Formula & Space group & Case & Functional & Remark & Work function [eV] \\
\hline
Ti$_3$FeRh$_2$ & P4/mmm & (1 1 0) facet, 6.2 Å slab & HISS & - & 4.47 \\
La$_3$In$_2$Ge & P$\bar{3}$m1 & (10$\bar{1}$0) facet, 18.6 Å slab & PBEsol & - & 3.12 \\
GeBiGaTe4 & C2/m & sheet, 1 layer & r2SCAN+rVV10 & - & 5.11 \\
MnP-type FeAs & Pnma & (0 0 1) facet, 11.8 Å slab & HSE06 & not the ground state; doubtful & 5.00 \\
ZrCuSn & Pnma & (0 1 0) facet, 6.5 Å slab & PBEsol & - & 4.27 \\
Sc4RhGa3 & P4/mmm & (110) surface, 11.6 Å film & optB88-vdW & - & 4.19 \\
ZrPtSi & P$\bar{6}$2m & (10$\bar{1}$0) facet, 20.8 Å slab & HSE06 & - & 4.42 \\
Mn$_4$GaAl & Cmmm & (1 0 0) facet, 3.9 Å slab & PBEsol & doubtful & 4.90 \\
Ba$_5$Ca & Amm2 & (0 1 0) facet, 4.3 Å slab & r²SCAN & - & 2.28 \\
CaNiSi$_2$ & P6$_3$/mmc & (11$\bar{2}$0) facet, 9.6 Å slab & HSE06 & - & 4.02 \\
TaVW$_4$ & P4/mmm & (1 1 0) facet, 6.7 Å slab & r²SCAN & - & 4.87 \\
Au4Cu2Zn3 & - & (001) film, about 12 Å thick (on the ordered crystal's own axes), with Ag for the outermost Au & r²SCAN & - & 4.22 \\